{"compound": "Cd2ZnO3", "space_group": "Imm2, No. 44", "method": "a search for surface states (r2SCAN)", "remark": "may differ on a face or cut of like energy", "semilocal-DFT surface bandgap [eV]": 0.18}
{"compound": "TlTaS3", "space_group": "Pnma, No. 62", "method": "a search for surface states (r2SCAN+rVV10)", "remark": "may differ on a face or cut of like energy; a narrow gap among heavy atoms, without spin-orbit coupling", "semilocal-DFT surface bandgap [eV]": 0.56}
{"compound": "Cu2GaBSe4", "space_group": "I-4, No. 82", "method": "a search for surface states (r2SCAN)", "remark": "may differ on a face or cut of like energy", "semilocal-DFT surface bandgap [eV]": 1.05}
{"compound": "Zn2SnGeAs4", "space_group": "I-4, No. 82", "method": "a search for surface states (r2SCAN)", "remark": "may differ on a face or cut of like energy", "semilocal-DFT surface bandgap [eV]": 0.44}
{"compound": "HgZn4S5", "space_group": "I-4, No. 82", "method": "a search for surface states (r2SCAN+rVV10)", "remark": "may differ on a face or cut of like energy", "semilocal-DFT surface bandgap [eV]": 1.88}
{"compound": "Ag2SnTe2Se", "space_group": "Cmc21, No. 36", "method": "a search for surface states (r2SCAN+rVV10)", "semilocal-DFT surface bandgap [eV]": 0.17}
{"compound": "monoclinic Cu2GeS3", "method": "a search for surface states (r2SCAN)", "semilocal-DFT surface bandgap [eV]": 0.43}
{"compound": "CuAu-ordered InGaP2", "method": "a search for surface states (r2SCAN)", "remark": "may differ on a face or cut of like energy", "semilocal-DFT surface bandgap [eV]": 1.12}
{"compound": "AgCuS", "space_group": "Cmcm, No. 63", "method": "a search for surface states (r2SCAN)", "remark": "may differ on a face or cut of like energy", "semilocal-DFT surface bandgap [eV]": 0.54}
{"compound": "BiCuOSe", "space_group": "P4/nmm, No. 129", "method": "a search for surface states (r2SCAN)", "remark": "may differ on a face or cut of like energy", "semilocal-DFT surface bandgap [eV]": 0.16}
{"compound": "ZrAsSe", "space_group": "C2/m, No. 12", "method": "a search for surface states (r2SCAN+rVV10, from the crystal's gap and with no slab)", "remark": "with no slab calculated", "semilocal-DFT surface bandgap [eV]": 0.00}
{"compound": "Au2GeTe2Se", "space_group": "Cmc21, No. 36", "method": "a search for surface states (r2SCAN+rVV10, from the crystal's gap and with no slab)", "remark": "with no slab calculated", "semilocal-DFT surface bandgap [eV]": 0.00}
{"compound": "MgGa2SiN4", "space_group": "I-42m, No. 121", "method": "a search for surface states (r2SCAN)", "remark": "may differ on a face or cut of like energy", "semilocal-DFT surface bandgap [eV]": 2.55}
{"compound": "IrSbS", "space_group": "Pca21", "method": "a search for surface states (r2SCAN)", "semilocal-DFT surface bandgap [eV]": 0.85}
{"compound": "w-AlN", "method": "a search for surface states (r2SCAN)", "remark": "may differ on a face or cut of like energy", "semilocal-DFT surface bandgap [eV]": 3.29}
{"compound": "CdSiN2", "space_group": "Pna21, No. 33", "method": "a search for surface states (r2SCAN+rVV10)", "semilocal-DFT surface bandgap [eV]": 1.52}
{"compound": "GaAl3N4", "space_group": "Cm", "method": "a search for surface states (r2SCAN)", "remark": "may differ on a face or cut of like energy", "semilocal-DFT surface bandgap [eV]": 2.93}
{"compound": "SrDyCuSe3", "space_group": "Pnma", "method": "a search for surface states (r2SCAN)", "remark": "4f levels left out", "semilocal-DFT surface bandgap [eV]": 0.68}
{"compound": "Ga2GeTe4", "space_group": "I-4, No. 82", "method": "a search for surface states (r2SCAN+rVV10)", "remark": "a learned potential puts a cut that couldn't be used 0.19 J/m² lower; the crystal distorts in a learned potential; a narrow gap among heavy atoms, without spin-orbit coupling", "semilocal-DFT surface bandgap [eV]": 0.20}
{"compound": "Y2Se3", "space_group": "Fddd, No. 70", "method": "a search for surface states (r2SCAN)", "remark": "may differ on a face or cut of like energy", "semilocal-DFT surface bandgap [eV]": 1.60}
{"compound": "SrGaP", "space_group": "Cmcm, No. 63", "method": "a search for surface states (r2SCAN, from the crystal's gap and with no slab)", "remark": "with no slab calculated", "semilocal-DFT surface bandgap [eV]": 0.00}
{"compound": "PtSnSe", "space_group": "P213, No. 198", "method": "a search for surface states (r2SCAN)", "semilocal-DFT surface bandgap [eV]": 0.50}
{"compound": "Ag2HgSiTe4", "space_group": "I-42m", "method": "a search for surface states (r2SCAN+rVV10)", "remark": "may differ on a face or cut of like energy; a narrow gap among heavy atoms, without spin-orbit coupling", "semilocal-DFT surface bandgap [eV]": 0.23}
{"compound": "InAlSb2", "space_group": "P-4m2, No. 115", "method": "a search for surface states (r2SCAN+rVV10)", "remark": "may differ on a face or cut of like energy", "semilocal-DFT surface bandgap [eV]": 0.74}